Calculated properties

We ran DFT-PBEsol on Al1 La3 O6 [R-3, #148] (pressure: 9 GPa) and found that its calculated direct band gap is 3.941 eV.
When C4 Cl3 Co1 O4 Si1 [R3, #146] (-0.75% [11-20] uniaxial strain) is calculated with r2SCAN+rVV10, the calculated direct band gap is 4.151 eV.
When ordered In$_{0.2}$Ga$_{0.8}$Sb [Imm2, #44] is calculated with evGW0@r2SCAN, the calculated direct band gap is 0.811 eV.
When B2SbAs [P-4m2] is calculated with DD-r2SCANH, the calculated direct band gap is 1.135 eV.
When Br4 I2 K2 Ti1 [C2/m, #12] (pressure: 3 GPa) is calculated with DD-r2SCANH, the calculated direct band gap is 2.538 eV and the median of the optical transition energies is 6.651 eV.
We ran DSH on C$_{14}$H$_{12}$N$_{2}$Se$_{4}$ [P-1, #2] (pressure: 2 GPa) and found that its calculated direct band gap is 1.641 eV.
When Ba1 Pb2 Se4 Sr1 [P2/m, #10] is calculated with DD-PBE0, the calculated direct band gap is 2.060 eV.
When Bi2 C1 N2 O2 [P-3m1, #164] (constrained to the Y$_{2}$CN$_{2}$O$_{2}$ lattice) is calculated with hybrid DFT (HSE06), the calculated direct band gap is 3.486 eV.
When Ge2 Li1 P3 [Cc, #9] is calculated with DFT (r2SCAN), the calculated direct band gap is 1.133 eV.
When Ba1 O3 Sn2 [C2/c, #15] is calculated with hybrid DFT (HSE06), the calculated direct band gap is 2.296 eV.
When In3 O8 Sc1 Sr2 [R-3m, #166] is calculated with evGW0@r2SCAN, the calculated direct band gap is 3.832 eV.
When ordered W$_{0.75}$Mo$_{0.25}$O$_{3}$ [Pmm2, #25] (+1% biaxial strain parallel to (010), zero out-of-plane strain) is calculated with DFT (r2SCAN), the calculated direct band gap is 0.654 eV.
We ran HSE06+D3(BJ) on chromium disulfide (CrS$_{2}$) [Fmm2, #42] (constrained to the VS$_{2}$ lattice) and found that its calculated direct band gap is 0.968 eV and its median of the optical transition energies is 2.387 eV.
When Li1 O6 Rh1 Si2 [R3, #146] is calculated with DFT (r2SCAN), the calculated direct band gap is 2.896 eV.
When SrHfPb2O6 [F-43m] is calculated with hybrid DFT (HSE06), the calculated direct band gap is 4.195 eV and the median of the optical transition energies is 8.527 eV.
We ran rev-vdW-DF2 on Br1 Te1 [C2/m, #12] (+3.38% shear, axes [010] and [100]) and found that its calculated direct band gap is 0.817 eV.
We ran DFT (r2SCAN) on calcium selenite (CaSeO$_{3}$) [P2$_{1}$/c, #14] (+1.5% biaxial strain parallel to (010), zero out-of-plane strain) and found that its calculated direct band gap is 4.947 eV.
When In3GaAl2As6 [Cm] (+2.4% biaxial strain in the (001) plane) is calculated with DFT-PBEsol, the calculated direct band gap is 0.151 eV.
When C4H12Ag2N4O8Pt [P21/c] (at 1.5 GPa) is calculated with DD-RSH-CAM, the calculated direct band gap is 4.795 eV.
We ran GW (G0W0 from PBEsol) on rutile SnO2 [P42/mnm] (+1.5% shear strain between [110] and [001]) and found that its calculated direct band gap is 2.680 eV. Experimentally, SnO2 (P42/mnm) has a band gap of 3.5 eV (n-type electrode).
When C1 Cu1 N1 O1 [Cm, #8] (ε = +3.6% along [010], all other strain components zero) is calculated with hybrid DFT (HSE06), the calculated direct band gap is 4.307 eV.
We ran DD-RSH-CAM on Br2 Cl2 Ge1 [C2/c, #15] (pressure: 3 GPa) and found that its calculated direct band gap is 5.984 eV.
When Be1 Cd1 O4 Si1 [I-4, #82] is calculated with TM, the calculated direct band gap is 3.616 eV.
We ran GW (G0W0 from r2SCAN) on PWO (PbWO$_{4}$) [I4$_{1}$/amd, #141] and found that its calculated direct band gap is 5.764 eV. As measured, PbWO4 (scheelite, I41/a) has a band gap of 3.9 eV.